Calculated properties

formula, case, theory, remark, "log10 of the surface reaction rate constant relative to the adsorbed state, k in s⁻¹, T = 250 °C"
"Ru (0001), bare", "reaction Ru(EtCp)2 → C14H17Ru* + H* (by C-H scission; Ru(EtCp)2 = bis(ethylcyclopentadienyl)ruthenium) at a full inhibitor layer of 1-octanethiol (bound by OctSH → C8H17S* + ½ H2; 5.7 per nm²), 1.57 nm² surface unit cell, gas-phase pressure of 10 Pa", transition-state theory on optB88-vdW//r²SCAN+rVV10, "not checked against measurements; from a constrained structure, not a true saddle; the inhibitors move aside, over an unknown barrier; with estimated vibrations", -70.5